Calculated properties

Crystal & Space group & System & Functional & Result \\
\hline
CaPtSi & P2$_1$3, cubic & - & HSE06 & calculated E$_{gap}$ 0.0 eV \\
BaPd$_2$Al$_5$ & Immm, orthorhombic & (0 1 0) face, 14.6 Å film & HSE06 & calculated E$_{gap}$ 0.0 eV \\
trigonal Se & - & substitutional molybdenum impurity, 1.85% Mo & rVV10 & total magnetization of the cell 2 Bohr magnetons; max. atomic spin moment m$_s$ 1.149 Bohr magnetons \\
MgHfPtZn & F$\bar{4}$3m, cubic & - & LDA & density of states N(E) averaged over approximately E$_F$ ± 0.4 eV 0.416 states/eV per atom \\